DFT results

Compound & System & Functional & Remark & Result \\
\hline
free-standing (001) slab of polar orthorhombic (Pca21) ZrO2 with 6 cation layers & c-axis polarization, per 27 Å² cell: 1 extra OH⁻ on the positive side, 1 extra H⁺ on the negative side & one-shot HSE06 on r2SCAN+rVV10 orbitals and geometries & not checked against measurements; rough, as the bare film leaves this phase & formation energy per pair of surface charges from the clean film and H2O (negative when energetically favoured) -0.930 eV \\
free-standing (001) slab of polar orthorhombic (Pca21) Hf0.5Zr0.5O2 with 6 cation layers & P ∥ c, alt. Hf/Zr planes, F⁻ ads. on (+) face, O swapped for F on (−) face, 1 each per 26 Å² & one-shot HSE06 on r2SCAN+rVV10 orbitals and geometries & not checked against measurements; rough, as the bare film leaves this phase & reaction energy per pair of surface charges added to the bare film, consuming HF and releasing H2O (negative = favorable) -1.385 eV \\
a free-standing (100) film of 8 cation layers cut from tetragonal (P42/nmc) HfO2 & indexed on a 3.6 × 3.6 × 5.2 Å cell, with 1 × (O replaced by 2 F) on each face per 37 Å² cell & HSE06 on r2SCAN+rVV10 geometries & not checked against measurements; it may have no barrier to the lower form; rough, as the bare film leaves this phase; only metastable & reaction energy ΔEr of the pristine film with HF, releasing H2O, per O replaced by 2 F (negative if favourable) -2.042 eV \\